revTPSS predicts that Hf [Cmcm] has a DOS near EF (about ±0.4 eV) of 0.895 states/eV per atom.
GGA-PBE predicts that a neutral Nb vacancy in TaNb3C4 [Pm-3m] (32-atom cell) has a DOS near EF (about ±0.4 eV) of 0.344 states/eV per atom.
r2SCAN meta-GGA predicts that SnSi3CGe3 [P3m1] has a DOS near EF (about ±0.4 eV) of 0.049 states/eV per atom.
r2SCAN meta-GGA predicts that an I_Se center in a sheet of SnSeTe (25% I) has a DOS near EF (about ±0.4 eV) of 0.275 states/eV per atom.